First-principles data

- FeCoAl2 (P4/mmm): DFT-PBEsol (remark: doubtful) magnetic moment per atom 0.15 Bohr magnetons per atom
- KRuO₃ (P2₁/c, no. 14), +1% biaxial strain in the (001) plane, other dimensions held: DFT-PBEsol (remark: doubtful: two programs disagree under PBEsol) magnetic moment per atom 0.20 Bohr magnetons per atom
- Ca₃CoNb₂O₉ (P3̄m1, no. 164): AM05 magnetic moment per atom 0.20 Bohr magnetons per atom
- FeO (P6₃/mmc, no. 194), spins parallel: DFT-r2SCAN magnetic moment per atom 2.02 Bohr magnetons per atom
- Y₃CoZn₂ (P4/mmm, no. 123): r2SCAN+rVV10 magnetic moment per atom 0.09 Bohr magnetons per atom
- Hf₂TiCrN₄ (Pmm2, no. 25), -0.8% biaxial strain in the (100) plane: DFT (LDA) magnetic moment per atom 0.23 Bohr magnetons per atom
- IrCo₄ (C2/m, no. 12), -1.6% uniaxial strain along [100]: DFT-PBEsol magnetic moment per atom 1.16 Bohr magnetons per atom
- Li₂FeO₄ (Cmcm, no. 63): PBE0 (remark: not the ground state) magnetic moment per atom 0.29 Bohr magnetons per atom
- Co2B (P63/mmc): r2SCAN+SOC magnetic moment per atom 0.82 Bohr magnetons per atom [measured: Co2B (Al2Cu type, I4/mcm): saturation moment per atom = 0.507 μB (bulk magnetic measurements)]
- ScMnCl5 (C2/c): DFT-r2SCAN magnetic moment per atom 0.71 Bohr magnetons per atom
- Ba₃NiO₄ (R3̄c, no. 167), +1% biaxial strain in the (0001) plane, other dimensions held: DFT-HSE06 magnetic moment per atom 0.25 Bohr magnetons per atom
- BaGdFe4O7 (I-4): DFT-PBEsol magnetic moment per atom 1.85 Bohr magnetons per atom
- PuO (R3̄m, no. 166): DFT-HSE06 (remark: doubtful: the cells may be in different spin or electronic states, so their differences needn't come from the stated change) magnetic moment per atom 0.00 Bohr magnetons per atom
- NbWCo₆ (P3̄m1, no. 164), on the lattice of NbWIr6: DFT-PBEsol magnetic moment per atom 0.36 Bohr magnetons per atom
- Eu₂MgZnAl₆ (C222, no. 21), +3% biaxial strain in the (100) plane, other dimensions held: HISS magnetic moment per atom 1.41 Bohr magnetons per atom
- WCr₂PtC (P4/mmm, no. 123), +1% biaxial strain in the (001) plane, other dimensions held: DFT (LDA) magnetic moment per atom 0.00 Bohr magnetons per atom